First-principles data

Within r²SCAN + SOC, conduction electrons in SnZrBa2O6 (Fm-3m, #225) is found to have a S at carrier concentration 1e+18 cm⁻³ and T = 900 K of -660 μV K⁻¹, a S at carrier concentration 1e+19 cm⁻³ and T = 900 K of -462 μV K⁻¹, a S at carrier concentration 1e+20 cm⁻³ and T = 900 K of -272 μV K⁻¹ and a S at carrier concentration 1e+21 cm⁻³ and T = 900 K of -131 μV K⁻¹. Holes in YNiSb (F-43m) was studied in HSE06 + SOC, where its S at carrier concentration 1e+18 cm⁻³ and T = 900 K equals 29 μV K⁻¹, its S at carrier concentration 1e+19 cm⁻³ and T = 900 K equals 137 μV K⁻¹, its S at carrier concentration 1e+20 cm⁻³ and T = 900 K equals 188 μV K⁻¹ and its S at carrier concentration 1e+21 cm⁻³ and T = 900 K equals 74 μV K⁻¹. Within r²SCAN + SOC, valence-band holes in Ca2Sr2As2O (I4/mmm, #139) is found to have a S at carrier concentration 1e+18 cm⁻³ and T = 900 K of 658 μV K⁻¹, a S at carrier concentration 1e+19 cm⁻³ and T = 900 K of 461 μV K⁻¹, a S at carrier concentration 1e+20 cm⁻³ and T = 900 K of 269 μV K⁻¹ and a S at carrier concentration 1e+21 cm⁻³ and T = 900 K of 112 μV K⁻¹. Within HSE06 + SOC, conduction electrons in RuNbSb half-Heusler is found to have a S at carrier concentration 1e+18 cm⁻³ and T = 900 K of -527 μV K⁻¹, a S at carrier concentration 1e+19 cm⁻³ and T = 900 K of -402 μV K⁻¹, a S at carrier concentration 1e+20 cm⁻³ and T = 900 K of -218 μV K⁻¹ and a S at carrier concentration 1e+21 cm⁻³ and T = 900 K of -108 μV K⁻¹.